First-principles data

At the r2SCAN, for the best-conducting or the mean polarisation level, Rb2LaNb2O7 in Cmcm shows a threshold energy for interband transitions to give ε″ = 1 (most conductive or averaged polarisation) of 0.69 eV and an energy ħω_pl of the lowest plasma resonance (highest-conductivity or mean polarisation) of 1.49 eV.
At the r2SCAN, for the best-conducting or the mean polarisation level, pyrochlore Er2V2O7 shows a threshold energy for interband transitions to give ε″ = 1 (most conductive or averaged polarisation) of 0.49 eV.
At the r2SCAN, for the best-conducting or the mean polarisation level, Heusler Cu2HfAl shows a threshold energy for interband transitions to give ε″ = 1 (most conductive or averaged polarisation) of 0.49 eV.
According to r2SCAN+rVV10, for the best-conducting or the mean polarisation, In3Te2Se2 in C2/m has a threshold energy for interband transitions to give ε″ = 1 (most conductive or averaged polarisation) of 0.39 eV.